First-principles data

| Compound | System | Theory | Remark | out-of-plane distance between metal-ion layers 1 and 2, numbered from the positively poled face [Å] | out-of-plane distance between metal-ion layers 2 and 3, numbered from the positively poled face [Å] | out-of-plane distance between metal-ion layers 3 and 4, numbered from the positively poled face [Å] | out-of-plane distance between metal-ion layers 4 and 5, numbered from the positively poled face [Å] | out-of-plane distance between metal-ion layers 5 and 6, numbered from the positively poled face [Å] |
|---|---|---|---|---|---|---|---|---|
| free-standing (001) slab of polar orthorhombic (Pca21) ZrO<sub>2</sub> with 6 cation layers | polar c direction, ε<sub>∥</sub> = +1.5% (biaxial), each 27 Å² cell carrying 1 extra OH⁻ on its positive surface and 1 extra H⁺ on its negative surface | r²SCAN+rVV10 | not checked against measurements | 2.404 | 2.495 | 2.499 | 2.537 | 2.478 |